Heusler LiPd2Ge [Fm-3m] by PET-MAD-S 1.6 (machine-learned potential) -> volume 13.7 Å³ per atom
ordered In₀.₅Ga₀.₅P [Pmn2₁], -0.75% biaxial strain in the (001) plane by r2SCAN -> volume 22.7 Å³ per atom